gas-phase ion-pair formation e⁻ + Y(NHMe)3 → Y(NHMe)2⁺ + NHMe⁻ + e⁻ by CCSD(T)//ωB97X-D3(BJ) (remark: not checked against measurements) -> thermodynamic threshold (T = 0 K) 8.74 eV
vacant indium site near the boundary between the Al₂O₃ overlayer and arsenic-terminated In₀.₅Ga₀.₅As(001), 5.4 Å toward the In₀.₅Ga₀.₅As interior from interface 2, at the lower, As-terminated (001) face of In₀.₅Ga₀.₅As against Al₂O₃, 4 As neighbour shell by TASK (remark: one site in one model; shallow levels aren't counted; the defect moves or rebonds away from this site) -> thermodynamically stable charge state for EF at the In₀.₅Ga₀.₅As valence band maximum 1 e, stable charge state for the Fermi level at the In₀.₅Ga₀.₅As conduction band minimum -1 e
vitreous GeSe, one H2O molecule, at the transition state in the bottleneck of one simulation cell, centered 1.98 Å from the nearest atom of the unperturbed glass, shortest contact H···Se 2.06 Å by r²SCAN+rVV10 (remark: a learned potential made the glass; a lower path may be missing) -> highest harmonic vibrational wavenumber of the guest in the rigid glass 3630 cm⁻¹, harmonic vibrational frequency of the guest's 2nd highest mode with the glass atoms frozen 3260 cm⁻¹, harmonic wavenumber ν̃ of the 3rd highest guest mode in a rigid glass matrix 1560 cm⁻¹, 4th largest harmonic wavenumber of the guest species with the host immobilized 550 cm⁻¹, 5th largest harmonic wavenumber of the guest species with the host immobilized 440 cm⁻¹, 6th largest harmonic wavenumber of the guest species with the host immobilized 360 cm⁻¹
freestanding (-111)-oriented monoclinic HfO₂ (P21/c) thin film with a thickness of 6 cation layers, Y-doped in the top cation layer, 2 Y on Hf sites and 1 oxygen vacancy per 44 Å², unpassivated by one-shot HSE06 on r²SCAN+rVV10 orbitals and geometries (remark: not checked against measurements) -> solution energy relative to bixbyite Y₂O₃ and monoclinic HfO₂ -0.366 eV per Y
ZrB₂ (P6/mmm, No. 191), one added atom of iron, kick-out configuration on an B site by optB86b-vdW on r²SCAN geometries -> atomic magnetic moment of iron 0.18 μ_B
Ti(NMe2)4 adsorbed on W(110), with half a layer of O in threefold hollows (2×1), coverage 0.88 per nm², reacted: split into TiC6H18N3 (on O and W) and C2H6N (on W), 1 Ti-N bond opened by r²SCAN+rVV10 (remark: not checked against measurements; other products may be lower) -> ΔE_ads, reactive, from the gas phase (exothermic < 0) -2.84 eV
InAlP₂ (P-4m2) at a substitutional Mg doping level of 1.4×10²¹/cm³ (12.5% of In positions), ordered alloy supercell, periodic charge-neutral doping, pristine r2SCAN lattice constants, SOC not included by TASK on r²SCAN geometries (remark: not checked against measurements) -> EC at 0.21 of ΓZ minus E_CBM (undoped host) 0.108 eV, doping-induced change in the energy of the conduction valley at 0.21 of the way along Γ→Z relative to the CBM -0.012 eV, EC,R − E_CBM (undoped host) 0.102 eV, doped-minus-undoped energy of the conduction valley at R relative to the conduction band edge 0.040 eV
baddeleyite-type HfO₂, complex of Hf-site Zr and Hf-site Nb, charge 0, spin 1/2, about C1 symmetry, nucleus: O with 1 Nb at 2.04 Å, 1 Zr at 2.04 Å and 1 Hf at 2.14 Å, 2.04 Å from the atom with the most spin by r²SCAN on HSE06 geometries (remark: the sign means little, as η is near 1) -> ¹⁷O nuclear quadrupole coupling e²Qq/h -1.25 MHz
amorphous In-Ga-Zn-O (In:Ga:Zn = 1:1:2), O atom (neighbours Ga at 1.96 Å (which has 5 O), Zn at 2.00 Å (4 O), In at 2.06 Å (4 O)), undefected host, quenched structure no. 8, broadening width 1 eV, energies corrected to reproduce the experimental peak in ZnO by r²SCAN with half a core hole (remark: not checked against measurements; a learned potential made the glass) -> oxygen K-edge photoabsorption cross section at peak 1 of 3 0.91 Mb, O K-edge XAS intensity at the top of peak 2 of 3 (as a cross section) 1.06 Mb, photoabsorption cross-section σ at the 3rd of 3 O K-edge peaks 0.50 Mb
Al_Hf at the 180° domain wall on (010) in polar orthorhombic HfO₂ (space group Pca2_1), in-register polar layers, tetragonal pattern unchanged, biaxial strain +1% normal to the polar axis, defect charge -1, non-polar parent-cell position (0, 0, 0), 1 defect/53 Å² of wall, oxygen not leaving its cation tetrahedron as the wall moves by LDA on r²SCAN+rVV10 geometries (remark: not checked against measurements; may be far too low, as this method favours a form midway through the step) -> domain-wall motion barrier without the defect, for the same wall area 0.255 eV
O vacancy near the a-Al₂O₃/ZnO(11-20) interface, in a-Al₂O₃, 2.3 Å from interface 2, site bonded to 3 Al, EF at the ZnO VBM, referenced to molecular O₂ by HISS (remark: one site in one model; a nearby site is lower; a lower state of another sort isn't counted; not converged with the cell's size; a lower structure may be missing; not checked against measurements) -> E_f (q = +2) 0.33 eV
ordered Hf₀.₅Zr₀.₅O₂ (Pc, No. 7), Hf-site Ta, spin state with total moment 0 μB for defect charge +1 and 1 μB for defect charge 0 by DFT (r2SCAN) (remark: such energies were too low in their lab check) -> vertical photoionisation energy for electron release from charge state 0 1.34 eV
Ru(Me-amd)2(CO)2 adsorbed on Ru(0001) precovered with 4.4 C2H5 per nm², 1.59 nm² cell, Me-amd: N,N'-dimethylacetamidinate by RPBE//rev-vdW-DF2 (remark: the same calculation in rev-vdW-DF2 missed its lab check on clean surfaces; the layer rearranges into a higher form than its reference, and a lower one may exist; the search may have missed a lower arrangement of the layer) -> surface binding energy of the adsorbate, Eb (negative if bound) 2.71 eV
GaN capped with SiO₂ on its polar surfaces, Si atom (bonded to 2 O at 1.59 Å, 1 N at 1.82 Å and 1 Si at 2.37 Å; 1.3 Å from the defect's centre; 1.1 Å into the amorphous SiO2 from the interface at the N face (000-1) of GaN) at an O vacancy (charge 0; 1.3 Å into the amorphous SiO2 from the interface at the N face (000-1) of GaN) in a stack by r²SCAN ΔSCF on HSE06 geometries (remark: atoms' shifts narrowly missed their lab check; one small model of the interface; the frozen core made Si's shifts 12% too large in test molecules) -> Si 2p core-electron binding energy shift (ΔCEBE), zeroed at the interior average of the amorphous SiO₂ film without the defect -1.92 eV
aqueous cleavage of the Si-Sb bond of Si(OH)3-SbH2 (a cluster model of antimony-doped silicon) by water, associative reaction in pure water with 3 more waters included explicitly by ωB97M-V/C-PCM//B3LYP-D4 (remark: this method missed its lab check) -> relative Gibbs energy of the post-reaction complex (25 °C, separated reactants as zero) -64.7 kJ mol⁻¹
gaseous SI, name: sulfur monoiodide by binary-encounter-Bethe (BEB) theory on G0W0 levels//ωB97X-D3(BJ) (remark: not checked against measurements) -> electron energy at the peak of the ionisation cross section 56 eV
reaction TiCpCl2* → TiCl2* + (Cp)* on Si/Ti-terminated Ti5Si3(0001) by rev-vdW-DF2 (remark: this method missed its lab check; the program warned about an electronic state; an adsorbate's ring lies on the surface, and has nearly left its metal) -> barrier height from the adsorbed reactant to the transition state 0.66 eV
InGaZnO4, recoiling O atom, layered, Ga/Zn-ordered structure, axes b < a < c, bonded to 3 In and 1 Zn, 182-atom cell at 0 K, kicked about 3° off [010], 43° from pointing at a bonded neighbour, on a line that passes 0.2 Å from the O atom 3.3 Å ahead by r²SCAN molecular dynamics -> maximum kinetic energy of any atom other than the PKA at a recoil energy of 11.9 eV 0.7 eV, maximum kinetic energy of any atom other than the PKA at a recoil energy of 13.1 eV 0.7 eV
wz-GaN:Li,Si with 8.33% Li and 16.7% Si as percentages of all cation sites, 0 GPa, one Ga₃₆Si₈Li₄N₄₈ quasirandom supercell, spatially uniform +P to −P switching through P6_3/mmc by DFT (PBEsol) (remark: not checked against measurements) -> ΔEsw (switching barrier) 443.3 meV per formula unit, energy of the switched state relative to the initial state, with the dopant sites unchanged -1.2 meV per formula unit, switched charge density along c divided by two (Ps) 138.7 μC cm⁻²
Nb4N3 (I4/mmm), Cd on N's site, the lowest of the inequivalent sites, rich limits set by the pure elements or spontaneous vacancies, ignoring other compounds by PBEsol on r²SCAN geometries (remark: not checked against measurements) -> heat of solution of bulk cadmium at the Nb-rich limit 6.98 eV, heat of solution of bulk cadmium at the N-rich limit 9.69 eV
diffusion of the O self-interstitial along the Σ13 (510)[001] symmetric tilt grain boundary in rock-salt MgO, with charge -2 by DFT (PBEsol) (remark: the same calculation in r2SCAN missed its lab check; no finite-size charge correction) -> diffusion barrier along [001] 0.44 eV
amorphous Zn2SiO4, reaction Zn-O + NH3 → Zn-NH2 + H-O of one molecule with one Zn-O bond, at one 3.35 Å bond picked for a low transition state, with the attacked Zn bonded to 3 O, and the leaving O to 1 Si and 2 Zn at angles of 65°, 113° and 139° to the bond, before the molecule comes by r²SCAN+rVV10 (remark: a learned potential made the glass) -> net atomic charge on the attacked Zn (Bader) 1.32 e, AIM charge on the departing oxygen atom -1.47 e
bare Co(0001) slab, surface Co atom (bonded to 9 Co, and to C of the adsorbate; 0.1 Å above the adsorbate-free surface's top heavy atom) beside intact adsorbed W(CO)6, adsorbate coverage of 1.19 per nm² by PBEsol ΔSCF on r²SCAN+rVV10 geometries (remark: its lab check passed, but had no case like this; its calibration, in a metal, may not carry over; at best metastable, as a reacted form is lower; about the mean of a spin-split line) -> Co 2p3/2 core-level binding energy relative to EF (calibrated against one experimental peak) 778.43 eV
Si2N2O (Cmc21), Sc on Si's site, in its lowest form at each charge by DFT (r2SCAN) (remark: not checked against measurements) -> relaxation volume in charge state 0 13.1 Å^3